First-principles data

## Fe2CoNi (I4/mmm, #139)
MACE-MPA-0 (machine-learned potential) results
remark: without LO-TO splitting
highest zone-center phonon: 223 cm-1

## GeSSe, nanosheet
PET-MAD-S 1.6 (machine-learned potential) results
remark: without LO-TO splitting
highest zone-center phonon: 371 cm-1